amorphous HfO2 surface bearing 6.7 OH groups per nm², reaction Mo(cht)(CO)3 → Mo(cht)(CO)2* + CO (Mo(cht)(CO)3 = tricarbonyl(cycloheptatriene)molybdenum), simulation cell cross-section 1.19 nm² by rev-vdW-DF2//r2SCAN+rVV10 (remark: not checked against measurements; one patch of a glass that a learned potential made) → reaction energy to the adsorbed products, relative to the separated reactants 0.29 eV, ΔE_rxn (separated reactants → separated products) 0.50 eV, desorption energy of the gaseous by-product 0.21 eV
amorphous WO3 with 4.1 OH per nm² (a model of tungsten's native oxide), carrying the product of O-H* + Ru(dmpd)2 → O-Ru(dmpd)* + Hdmpd, reaction Ru(dmpd)* + H2 → RuH* + Hdmpd, 1.46 nm² cell, gas at 10 Pa by transition-state theory on HSE06-D3(BJ)//r2SCAN+rVV10 (remark: not checked against measurements; a structure isn't fully relaxed; one patch of a glass that a learned potential made; the precursor's own reaction is doubtful) → Arrhenius desorption energy E_des of the gaseous product, T = 250 °C 3.53 eV, lg(k_des/s⁻¹) for gaseous product desorption, T = 250 °C -14.0
amorphous Al2O3 with 7.2 OH per nm², reaction [C6H5N]H* + MoO2(acac)2 → [C6H5N]MoO2(acac)* + Hacac (MoO2(acac)2 = bis(acetylacetonato)dioxomolybdenum) at a full inhibitor layer of aniline (bound by aniline + OH* → C6H6N* + H2O; 4.5 per nm²), 1.11 nm² cell, gas at 10 Pa by transition-state theory on optB88-vdW//r2SCAN+rVV10 (remark: not checked against measurements; crowded by its periodic images; from a constrained structure, not a true saddle; one patch of a glass that a learned potential made; the slab has a lower form; with estimated vibrations) → Arrhenius Ea of the reaction from the adsorbed state at 250 °C 4.70 eV, log10 of the surface reaction rate constant relative to the adsorbed state, k in s⁻¹, T = 250 °C -35.2
TiN (100), bare, reaction [C4H9S]* + GaMe3 → Me* + [C4H9S]GaMe2 (GaMe3 = trimethylgallium) at a full inhibitor layer of butanethiol (bound by BuSH → C4H9S* + ½ H2; 5.6 per nm²), simulation cell cross-section 1.78 nm² by optB88-vdW//r2SCAN+rVV10 (remark: not checked against measurements; in the adsorbed product the ligand only bridges to the surface; the reference layer relaxed to a lower form) → reaction energy to the adsorbed products, relative to the separated reactants 1.23 eV
clean Ru(0001), reaction Si(OH)(OtBu)3 → C12H27O4Si* + H* (by O-H scission; Si(OH)(OtBu)3 = tris(tert-butoxy)(hydroxy)silane) at a full inhibitor layer of butanethiol (bound by BuSH → C4H9S* + ½ H2; 5.7 per nm²), less one molecule per cell,, 10 Pa gas pressure, 1.57 nm² cell by transition-state theory on rev-vdW-DF2//r2SCAN+rVV10 (remark: not checked against measurements; a structure isn't fully relaxed; a surface atom is drawn up, over an unknown barrier; from a constrained structure, not a true saddle; the final products' energy is unknown; the inhibitors move aside, over an unknown barrier; with estimated vibrations) → log10 of the net rate per site in s⁻¹ at 150 °C, ignoring competing reactions -69.6, log10 of the net rate per site in s⁻¹ at 250 °C, ignoring competing reactions -56.7, log10 of the net rate per site in s⁻¹ at 350 °C, ignoring competing reactions -48.0
clean W(110), reaction [C11H26NSi]* + Hf(NMe2)4 → NMe2* + [C11H26NSi]Hf(NMe2)3* (Hf(NMe2)4 = tetrakis(dimethylamido)hafnium) at a full inhibitor layer of (dimethylamino)dimethyl(octyl)silane (bound by SiMe2(nOct)(NMe2) → SiC11H26N* + CH3*; 1.3 per nm²), 10 Pa gas pressure, 1.48 nm² cell by transition-state theory on optB88-vdW//r2SCAN+rVV10 (remark: not checked against measurements; from a constrained structure, not a true saddle; its electronic state is in doubt; the final products' energy is unknown; with estimated vibrations) → log10 of the net rate per site in s⁻¹ at 150 °C, ignoring competing reactions -27.4, log10 of the net rate per site in s⁻¹ at 250 °C, ignoring competing reactions -23.5, log10 of the net rate per site in s⁻¹ at 350 °C, ignoring competing reactions -20.8
amorphous SiO2 surface bearing 4.1 OH groups per nm², reaction C4H11O2Si* + H2 → C4H12O2Si + H* at a full inhibitor layer of butyltrihydroxysilane (bound by Si(nBu)(OH)3 + H* → SiC4H11O2* + H2O; 2.8 per nm²), simulation cell cross-section 1.45 nm² by r2SCAN+rVV10 (remark: one patch of a glass that a learned potential made; the slab has a lower form) → r(H–O) for the bond formed, product structure 0.98 Å
clean Mo(110), H2 adsorbed on a full inhibitor layer of pivalic acid (bound by tBuCOOH → C5H9O* + O* + ½ H2; 2.6 per nm²), simulation cell cross-section 1.54 nm² by transition-state theory on rev-vdW-DF2//r2SCAN+rVV10 (remark: r2SCAN+rVV10 missed its lab check on layers' densities and losses) → log10 of the first-order rate constant for molecular desorption in s⁻¹ at 450 °C 13.1
bare Cu(111), reaction [C6H5O]* + HfCl4 → Cl* + [C6H5O]HfCl3 at a full inhibitor layer of phenol (bound by phenol → C6H5O* + ½ H2; 4.7 per nm²), less one molecule per cell,, 1.48 nm² cell by rev-vdW-DF2//r2SCAN+rVV10 (remark: not checked against measurements) → ΔE_rxn (separated reactants → separated products) -0.54 eV
Si(100)-(2×1), with one H on each dimer atom, carrying the product of Ru(dmbd)(CO)3 → Ru(dmbd)(CO)2* + CO, reaction Ru(dmbd)(CO)2* + H2 → Ru(dmbd)(CO)(H2)* + CO, 10 Pa gas pressure, 1.18 nm² cell by transition-state theory on ωB97M-V//r2SCAN+rVV10 (remark: not checked against measurements; other bonds change too) → log10 of the net rate per site in s⁻¹ at 150 °C, ignoring competing reactions -15.5, log10 of the net rate per site in s⁻¹ at 250 °C, ignoring competing reactions -11.5, log10 of the net rate per site in s⁻¹ at 350 °C, ignoring competing reactions -8.9, log10 of the net rate per site in s⁻¹ at 450 °C, ignoring competing reactions -7.0
Si0.5Ge0.5(100):OH,H with OH on Si and H on Ge in each dimer, alternating sides along the row, reaction OH* + aniline → NHPh* + H2O, 10 Pa gas pressure, 1.22 nm² cell by transition-state theory on r2SCAN+rVV10 (remark: this method missed its lab check on sticking probabilities; a higher saddle may lie on the way; one random arrangement of the alloy) → lg(A/s⁻¹) for the forward reaction of the adsorbed reactant, T = 250 °C 11.4, log10 of the back-reaction rate constant in s⁻¹ at 250 °C 0.0
hydroxylated hexagonal La2O3(0001) (10.0 OH/nm²), reaction [C6H6N]* + MoCl5 → Cl* + [C6H6N]MoCl4 at a full inhibitor layer of aniline (bound by aniline + OH* → C6H6N* + H2O; 3.3 per nm²), simulation cell cross-section 1.20 nm² by r2SCAN+rVV10 (remark: not checked against measurements; other bonds change too; the slab has a lower form; the surface has many forms, and lower ones may exist) → reaction energy to the adsorbed products, relative to the separated reactants -3.05 eV, ΔE_rxn (separated reactants → separated products) -2.01 eV